DFT results

Task: estimate the HSE06 result for Nb3SI3Cl4 (space group P3m1, no. 156).
Answer: calculated VBM–CBM gap 1.62 eV

Q: What does GW (G₀W₀@r2SCAN) give for Ti2V2O7 (space group C2/m, no. 12)?
A: The calculated VBM–CBM gap is 1.89 eV.